Task: estimate the DFT (r2SCAN) result for GaAl3PBi3 (Cm).
Answer: average Bi-site bond length (4 nearest neighbors) 2.729 Å

Q: What does DFT (r2SCAN) give for CoIrCeO6 (P312, no. 149) (remark: without LO-TO splitting)?
A: The top zone-centre optical mode is 682 cm⁻¹.

Q: What does HSE12+SOC give for MgCu2SiSeSTe2 (Cm, no. 8)?
A: The isotropic aggregate VP is 4.334 km/s, the polycrystalline transverse sound velocity is 2.283 km/s and the Debye temperature from elastic constants is 263.6 K.

Task: estimate the DFT-PBEsol result for Lu3SnC (Pm-3m).
Answer: intrinsic resistivity at 300 K 25.5 μΩ·cm

Task: estimate the DFT (r2SCAN) result for Sn5Si2C (P3m1) (remark: without LO-TO splitting).
Answer: top zone-centre optical mode 688 cm⁻¹

Task: estimate the PET-MAD-S 1.6 (machine-learned potential) result for ScZrMo4 (F-43m) (remark: without LO-TO splitting).
Answer: top zone-centre optical mode 344 cm⁻¹

Q: What does PET-OMat-S (machine-learned potential) give for Sn2Ca (P-3m1, no. 164)?
A: The Hill shear modulus is 15.14 GPa, the isotropic Young's modulus in the Voigt–Reuss–Hill (VRH) scheme is 40.58 GPa, the elastic constant C11 is 75.79 GPa, the elastic constant C12 is 36.49 GPa, the elastic constant C13 is 35.71 GPa and the elastic constant C33 is 39.84 GPa.

Task: estimate the r2SCAN+rVV10 result for Cu2CoSiSe4 (I-42m, no. 121) (remark: not the ground state).
Answer: average volume per atom 20.5 Å^3/atom

Task: estimate the hybrid DFT (HSE06) result for Al2W2S5O3 (Imm2, no. 44) (remark: doubtful: the gap is so narrow that the bands may be crossed or inverted).
Answer: calculated bandgap 0.13 eV

Q: What does DFT-PBEsol give for AgLuSSe (R-3m, no. 166) ((11-20) in-plane biaxial strain of -3%)?
A: The static k value is 20.7.

Task: estimate the hybrid DFT (HSE06) result for Nb2W2SSe7 (P3m1, no. 156) (remark: doubtful: it includes the strain energy of another functional's geometry).
Answer: formation energy -0.81 eV per atom

Task: estimate the DFT-PBEsol result for AgGa2AsTe2 (I-4m2).
Answer: incompressibility 54 GPa